Calculated properties

SCAN predicts that Ta2NbVO10 (space group No. 6) (remark: doubtful: it includes the strain energy of another functional's geometry) has a formation energy per atom of -2.89 eV per atom.